Computed values

Calculations on a sheet of NbSe2 (+3.6% biaxial strain in its plane) with DFT-PBE yield a work function of 5.63 eV.
With DFT (LDA), we obtain for a sheet of Pt2OTe (remark: doubtful) a work function of 4.81 eV.
Calculations on a sheet of Zr2SSe2Te (+2% equibiaxial in-plane strain) with DFT-PBE yield a work function of 5.04 eV.
With DFT-PBEsol, we obtain for a sheet of Sc4COCl4 (+1.5% equibiaxial in-plane strain) a work function of 4.35 eV.
With DFT (LDA), we obtain for a sheet of ZrCl (+0.8% equibiaxial in-plane strain) a work function of 4.04 eV.
Calculations on a sheet of VS2 with DFT (r2SCAN) yield a work function of 5.61 eV.
With DFT (r2SCAN), we obtain for a sheet of ZrSnSe4 a work function of 6.02 eV.
Calculations on a sheet of TiSnSe2S2 with DFT-PBE (remark: doubtful) yield a work function of 5.97 eV.
Calculations on a sheet of CdFeBr4 (at the lattice parameters of MnFeBr4) with DFT-PBE yield a work function of 5.18 eV.
With DFT-PBEsol, we obtain for a sheet of Pt3SSe2Te3 (remark: doubtful) a work function of 5.08 eV.
Calculations on a sheet of TaS2 with DFT (LDA) yield a work function of 5.25 eV.
Calculations on a sheet of TiSnSe4 with DFT-PBEsol yield a work function of 5.70 eV.
With DFT-PBEsol, we obtain for a sheet of CoOCl a work function of 5.68 eV.
Calculations on a sheet of HgGaSSe (+2% biaxial strain in its plane) with DFT-PBE (remark: doubtful) yield a work function of 6.15 eV.
Calculations on a sheet of Zr2Sn2SSe7 (uniaxially strained in-plane by -1.2%, normal to a shortest lattice vector) with DFT-PBEsol yield a work function of 5.84 eV.
Calculations on a sheet of CoO2 (uniaxially strained in-plane by +0.8%, normal to a shortest lattice vector) with DFT (r2SCAN) (remark: doubtful: the run may have ended in a false, metastable or unconverged electronic or spin state) yield a work function of 8.08 eV.
With DFT (LDA), we obtain for a sheet of GeBiSbS4 (uniaxially strained in-plane by +1%, normal to a shortest lattice vector) (remark: doubtful) a work function of 6.28 eV.
With DFT-PBEsol, we obtain for a sheet of WVSe4 (on the lattice of WMoSe4) a work function of 5.40 eV.
With DFT (r2SCAN), we obtain for a sheet of WTe2 (-0.75% equibiaxial in-plane strain) a work function of 4.58 eV.
With DFT-PBE, we obtain for a sheet of CuZnPCl (remark: doubtful) a work function of 5.12 eV.
Calculations on a sheet of HfSnSe4 (at the lattice parameters of HfSnS4) with DFT-PBEsol yield a work function of 5.59 eV.
With DFT-PBEsol, we obtain for a sheet of Si a work function of 4.65 eV.
With DFT-PBEsol, we obtain for a sheet of ZnAl2O4 (remark: doubtful) a work function of 2.52 eV.
Calculations on a sheet of NbCoTe2 (-1% equibiaxial in-plane strain) with DFT-PBE yield a work function of 4.26 eV.